Simulation summary

When the etch step *Ru + *F → RuF(g) (the Ru is an adatom, and takes F from the terrace) on Ru(0001) + 1.0 F nm⁻² (terrace) (1.01 nm² surface cell) is calculated with r2SCAN+rVV10 (remark: not checked against measurements; its electronic state is in doubt; the open-shell product is less sure), the product desorption energy from the most stable adsorption geometry found is 5.82 eV.
When the V_Al–F complex in TiAl (titanium monoaluminide) (P4/mmm, No. 123) (F coordination: 4 Ti, incl. E_f(V_Al) vs. elemental Al, F source: HF, H2 released) is calculated with DFT (r2SCAN) (remark: not checked against measurements; run without spin, though r2SCAN would give the crystal moments), the energy of solution ΔE_sol (ZPE not included) is 1.81 eV and the ZPE-corrected solution energy is 1.75 eV.
We ran transition-state theory on r2SCAN+rVV10 on the reaction [C4H9S]* + Si2Cl6 → Cl* + [C4H9S]Si(SiCl3)Cl2 at a full inhibitor layer of butanethiol (bound by BuSH → C4H9S* + ½ H2; 6.1 per nm²), less one molecule per cell, on pristine Cu(111) (lateral cell area 1.48 nm², under 10 Pa of gas) (remark: not checked against measurements; with estimated vibrations) and found that its base-10 logarithm of the per-site net rate in s⁻¹ at 250 °C, assuming no competing reactions is -15.6, its base-10 logarithm of the per-site net rate in s⁻¹ at 400 °C, assuming no competing reactions is -12.1 and its base-10 logarithm of the per-site net rate in s⁻¹ at 550 °C, assuming no competing reactions is -9.9.
We ran DFT-PBEsol on Ruddlesden-Popper Ba2ZrO4 ((001) film at -2% biaxial strain, space group I4/mmm, the ideal Ruddlesden-Popper cell's axes a ≤ b) (remark: not checked against measurements; its symmetry isn't settled) and found that its lattice constant a is 4.092 Å, its lattice parameter b is 4.092 Å, its unit-cell edge length c is 13.518 Å, its V_cell/Z is 113.16 Å3 and its average bond angle at anions shared by neighboring octahedra is 180.0 °.
We ran ωB97M-V//ωB97X-D3(BJ) on gaseous GeFI (name: fluoroiodogermylene) and found that its energy change of the cation on relaxation from the neutral geometry is -0.35 eV and its energy of the optimised anion relative to the vertically formed anion is -0.25 eV.
We ran hybrid DFT (HSE06) on an O vacancy with added H near the interface of amorphous SiO2 on amorphous InGaZnO4 (6.3 Å into the amorphous InGaZnO4 from interface 2) (remark: one site in one model; an unsure charge correction; a lower structure may be missing; the passivant doesn't stay bonded at the defect; not checked against measurements) and found that its energy change on passivation, atoms exchanged with H2 molecules, Fermi level at midgap of amorphous InGaZnO4 (negative if exothermic) is -1.87 eV.
When an O atom (bonded to C, and to 2 Mo of the surface; one of 2 alike) of intact adsorbed W(CO)6 on bare Mo(110) surface (θ = 0.89 nm⁻²) is calculated with PBEsol ΔSCF on r2SCAN+rVV10 geometries (remark: its lab check passed, but had no case like this; partly dissociated, with a bond stretched by over 18%), the binding energy Eb of the oxygen 1s level with respect to the Fermi energy after calibration to one experimental line is 531.36 eV.
We ran hybrid DFT (HSE06) on an Al–F defect pair (Al_Hf–F_O) in baddeleyite-type hafnium(IV) oxide (charge +1, spin 1/2, on the O site with 3 Hf at a mean 2.08 Å, about C1 symmetry, nucleus: O with 3 Hf at 2.12 to 2.21 Å and 1 O at 2.40 Å, with the most spin) (remark: a lower, rearranged state exists) and found that its isotropic ¹⁷O HFCC is -54.6 MHz, its electron–nuclear dipolar coupling constant T for ¹⁷O (A∥ = A_iso + 2T) is -112 MHz, its CQ(¹⁷O) is -11.8 MHz, its asymmetry parameter η is 0.00, its atomic spin population (Voronoi partitioning) is 0.716 electrons and its s-projected spin magnetization within the atom's PAW sphere is 0.012 electrons.
We ran ωB97M-V//ωB97X-D3(BJ) on the gas-phase dissociation MnMe(CO)2⁻ → Mn(CO)2⁻ + CH3 (remark: not checked against measurements; spin-contaminated; a ground state's spin is unsure) and found that its dissociation energy at 0 K is 2.94 eV.
When the reaction MoOCl4* + SiI3* → MoOCl3* + SiClI3* on the Si-terminated tetragonal MoSi2(112) surface is calculated with harmonic transition-state theory on rev-vdW-DF2 (remark: this method missed its lab check on barriers; the surface itself rearranges; a much lower path may exist), the log₁₀(k1/s⁻¹), forward step, per site with θ = 1 for each adsorbed reactant, T = 200 °C is -4.4, the log₁₀(k1/s⁻¹), forward step, per site with θ = 1 for each adsorbed reactant, T = 300 °C is -1.5 and the log₁₀(k1/s⁻¹), forward step, per site with θ = 1 for each adsorbed reactant, T = 400 °C is 0.6.
We ran DFT (r2SCAN) on H_i defect in amorphous In-Ga-Zn oxide, cation ratio In:Ga:Zn = 3:1:2 (q = +1, O–H group with O–In = 2.32, 2.34, 2.36 Å and H···O = 2.37 Å to the next O) (remark: a learned potential made the glass; this method's wavenumbers just missed their lab check) and found that its harmonic O–H stretch wavenumber is 3671 cm-1, its O-H bond length is 0.972 Å and its QB(H) is 0.57 e.
When the 180° domain wall on (31-40) in wurtzite CdS (an IDB* with a kink every 3½ cells, whose step moves those kinks, at +3% biaxial strain across the polar axis) is calculated with r2SCAN+rVV10, the average bond length of Cd in the domain interior is 2.562 Å, the mean bond length of Cd at the wall is 2.567 Å and the average Cd bond length at the saddle point of domain-wall motion is 2.576 Å.